Calculated properties

## product complex for the gas-phase ligand-exchange reaction WOF₄ + SiH₂I₂ → WOF₃I + SiH₂FI, singlet state
ωB97X-D3(BJ) results
Si–F distance (bond formed in the reaction): 1.64 Å
MBO(Si–F) for the bond formed during the reaction: 0.91

## clean MgO(100) slab, band of the symmetric N-C stretch of CH3 bonded to N (one mode per cell) at the reacting site after the step SiMe3(NMe2) → SiMe3* + NMe2*, computational cell 1.4 nm² in area
r2SCAN+rVV10 results
remark: such values missed their lab check in r2SCAN+rVV10; the product may have lower forms
band position (harmonic approximation): 955 cm⁻¹
harmonic freq. (deuterated, H → D): 829 cm⁻¹

## clean Mo(110), band of the symmetric N-C stretch of CH3 bonded to N (one mode per cell) at the reacting site before the step NMe2* → MeN=CH2* + H* (earlier: NMe2 is adsorbed alone), computational cell 1.1 nm² in area
GGA-PBEsol results
remark: such values missed their lab check in r2SCAN+rVV10
band position (harmonic approximation): 913 cm⁻¹

## amorphous In-Ga-Zn-O (In:Ga:Zn = 5:1:6), Zn atom (bonded to 4 O; 2.45 Å from the defect) at interstitial H (charge +1; as a hydroxyl; nearest metals Zn at 2.4 Å, Zn at 2.4 Å, In at 2.6 Å, Ga at 2.7 Å and In at 2.9 Å)
r2SCAN meta-GGA results
remark: not checked against measurements; a learned potential made the glass; without the cell's charged background, about 0.2 eV higher per unit of positive charge; with the core hole its sign may differ
initial-state contribution to the Zn 1s binding energy shift from the average over Zn atoms in the defect-free film: 0.31 eV
defect-induced initial-state shift in the Zn 1s binding energy of the same atom: 0.36 eV

## (101) surface of α-cristobalite SiO₂ with 4.9 Q³ silanols/nm², band of the bend of OH bonded to Si (mixed with the Si-O stretch of OH bonded to Si; the 3rd highest in wavenumber of 4 such; one mode per cell) at the reacting site after the step O-H* + Si(nPr)(OMe)3 → O-Si(nPr)(OMe)2* + MeOH, computational cell 1.6 nm² in area
rev-vdW-DF2 results
remark: such values missed their lab check in r2SCAN+rVV10; the product may have lower forms
band position (harmonic approximation): 910 cm⁻¹

## amorphous In-Ga-Zn oxide (In:Ga:Zn = 2:1:2), 91 O atoms, defect-free, quenched sample 6
r2SCAN meta-GGA results
remark: not checked against measurements; a learned potential made the glass
initial-state ΔBE(O 1s), avg. of the 3 atoms bonded to 2 Ga + 1 Zn vs. avg. of all O: 0.02 eV
initial-state ΔBE(O 1s), avg. of the 5 atoms bonded to 1 Ga + 2 Zn vs. avg. of all O: -0.10 eV
initial-state ΔBE(O 1s), avg. of the 5 atoms bonded to 2 In + 1 Ga vs. avg. of all O: -0.01 eV
mean deviation of the initial-state 1s binding energy from the all-oxygen average for the 5 oxygen atoms bonded to 2 In, 1 Ga and 1 Zn: -0.07 eV
initial-state ΔBE(O 1s), avg. of the 10 atoms bonded to 2 In + 1 Zn vs. avg. of all O: -0.45 eV
initial-state ΔBE(O 1s), avg. of the 6 atoms bonded to 2 In + 2 Zn vs. avg. of all O: 0.02 eV

## antipolar Pbca ZrO₂ co-doped with 3.12% Al on the cation sublattice and 1.56% H on the anion sublattice, zero external stress, random alloy modelled by one Zr₃₁AlO₆₃H SQS
GGA-PBEsol results
remark: not checked against measurements
short lattice constant of the pseudocubic cell: 5.012 Å
middle pseudocubic lattice parameter: 5.055 Å
largest of the three pseudocubic cell lengths: 5.232 Å

## bond scission in Si₃H₈* to give SiH₃SiH₂* and SiH₃* on Si-terminated TaSi₂(101̄2) with a pre-existing F adlayer of 15.7 atoms per nm², slab area 1.53 × 10⁻¹⁴ cm² per cell
optB88-vdW//rev-vdW-DF2 results
remark: the same calculation in rev-vdW-DF2 missed its lab check on clean surfaces' barriers; the surface itself rearranges; the layer rearranges into a lower form than its reference; an adsorbed state may be short-lived; it may split as it lands; the layer has a lower arrangement that the search missed; counts from the reactant's rearranged layer; the search may have missed a lower arrangement of the layer; may include a further rebuilding of the surface; no saddle, and the path may rise further
energy of the highest point on the proposed path relative to the adsorbed reactant: 2.58 eV